DFT results

Calculations on neutral interstitial zinc (Zn(i)) in Si3 Sr1 Zn4 [P4/mmm, #123] (pure-element reservoirs, 32-atom supercell) with BEEF-vdW (remark: doubtful: it includes the strain energy of another functional's geometry) yield a defect formation energy of 1.7 eV.